First-principles data

crystal; symmetry; system; method; remark; result; experimental value
SrSn₂Se₃; P-3m1; Se-site Cl (next to 6 Sn), 1 out of 12; DFT (r2SCAN); doubtful; computed widest gap near the Fermi level 0.575 eV; -
ordered Ti₅Ge₁.₅Si₁.₅; Amm2; Si-site As (site 2 of 2), 1 out of 6; PET-OMAD-S (machine-learned potential); -; substitution energy -0.46 eV; -
iridium diphosphide; P2₁/c; (010) face, 8.7 Å thick film; DFT (r2SCAN); -; computed band gap 0.00 eV; bulk IrP2 (P21/c): optical gap = 1.1 eV (298 K)
ordered Ba₀.₅Sr₀.₅As₂F₈; C2/m; -; rev-vdW-DF2; -; volume 15.5 Å³ per atom; -
ZrVAg; P4/nmm; vanadium-site Nb, 1 out of 8; r2SCAN+SOC; -; density of states within about 0.4 eV of the Fermi level 0.863 states/eV per atom; -
NbMoS₂Se₂; Imm2; S-site I (next to 3 Nb), dopant: I, 25%; rVV10; -; density of states within about 0.4 eV of the Fermi level 0.315 states/eV per atom; -
Mg5Y6Bi; Immm; neutral Y vacancy (next to 1 Bi, 7 Mg and 6 Y), 24-atom cell; DFT (r2SCAN); doubtful: the result may have an error that comes from the set-up or the analysis; mean outward shift of the defect site's first shell of neighbours -0.115 Å; -
barium bismuthate; P-1; Bi-site Sb (site 2 of 2), 1 out of 6; DFT-PBEsol; doubtful; substitution energy -2.08 eV; -